First-principles data

PBEsol run on ordered TaMo0.5W0.5SiC3 in No. 8, -1.2% (001) biaxial strain finished: density of states within about 0.4 eV of the Fermi level = 0.396 states/eV per atom, energy relative to the unstrained cell = 3.767 meV/atom, mean in-plane stress, positive in tension = -4.181 GPa
PBEsol run on Ni2Ru4Lu5Y in No. 139 finished: density of states within about 0.4 eV of the Fermi level = 0.550 states/eV per atom
PBEsol run on MgPd2Zn in P4/mmm, P4/mmm order with 33% unlike pairs (remark: doubtful: the k-mesh, or the interpolation on it, may be too coarse) finished: density of states within about 0.4 eV of the Fermi level = 0.345 states/eV per atom
r2SCAN run on Mn2YC2 in No. 139, FM spin arrangement (remark: doubtful: it relaxed to a cell whose proportions differ from the given one's by over 8%) finished: density of states within about 0.4 eV of the Fermi level = 0.452 states/eV per atom, spin polarisation near the Fermi level = -27.31 %, largest spin moment on one atom = 1.756 μB